DFT results

We ran harmonic transition-state theory on optB88-vdW//rev-vdW-DF2 on the reaction MoH2Cp2* → MoHCp2* + H* on Mo(110) precovered with 1.1 (Cp) per nm² (1.75 nm² cell) (remark: the same calculation in rev-vdW-DF2 missed its lab check on clean surfaces' barriers; the barrier may be far too high, as the path may not begin at the reactant's lowest pose; only an estimate, as no saddle converged; may be too fast, as any rise to the separated fragments isn't counted) and found that its log10 of the unblocked reaction probability per gas-surface encounter at 300 °C (no blocking by the layer) is 0.0.

We ran harmonic transition-state theory on rev-vdW-DF2 on the surface reaction CO2(a) → CO(a) + O(a) on Ru(0001) at a pre-existing CO coverage of 5.9 nm⁻² (1.02 nm² cell) (remark: this method missed its lab check on clean surfaces' barriers; any barrier to entering the layer is left out) and found that its log10 of the unblocked reaction probability per gas-surface encounter at 300 °C (no blocking by the layer) is -1.9.

When the reaction Rh(CH2CHCH2)3* → Rh(CH2CHCH2)2(CH2CHCH)* + H* on Rh(111) precovered with 5.1 H per nm² (1.57 nm² cell) is calculated with harmonic transition-state theory on RPBE//rev-vdW-DF2 (remark: any barrier to entering the layer is left out; may be too fast, as any rise to the separated fragments isn't counted), the log10 of the unblocked reaction probability per gas-surface encounter at 300 °C (no blocking by the layer) is -12.8.

We ran harmonic transition-state theory on RPBE//rev-vdW-DF2 on the reaction Ir(EtCp)(cod)* → Ir(cyclo[CCH2CH2CHCHCH2CH2CH])(EtCp)* + H* on Ir(111) precovered with 1.2 (EtCp) per nm² (1.61 nm² cell, cod: 1,5-cyclooctadiene) (remark: any barrier to entering the layer is left out; may be too fast, as any rise to the separated fragments isn't counted) and found that its log10 of the unblocked reaction probability per gas-surface encounter at 300 °C (no blocking by the layer) is -20.7.

When the reaction Si2H6* → 2 SiH3* on Si-terminated tetragonal MoSi2(112) precovered with 12.1 O per nm² (1.24 nm² cell) is calculated with harmonic transition-state theory on r²SCAN+rVV10//rev-vdW-DF2 (remark: the same calculation in rev-vdW-DF2 missed its lab check on clean surfaces' barriers; the layer has a lower arrangement that the search missed; the surface itself rearranges; the layer rearranges into a lower form than its reference; may include a further rebuilding of the surface; only an estimate, as no saddle converged), the log10 of the unblocked reaction probability per gas-surface encounter at 300 °C (no blocking by the layer) is -18.0.